{"formula": "V3WMo", "sg": "C2/m", "xc": "r²SCAN", "single-crystal elastic constant C46 [GPa]": -32.5}
{"formula": "CaMg9Ga3", "sg": "#12", "xc": "r²SCAN", "single-crystal elastic constant C44 [GPa]": 31.3, "single-crystal elastic constant C55 [GPa]": 19.9, "single-crystal elastic constant C66 [GPa]": 21.3, "single-crystal elastic constant C15 [GPa]": 0.5, "single-crystal elastic constant C25 [GPa]": -4.9, "single-crystal elastic constant C35 [GPa]": 0.8}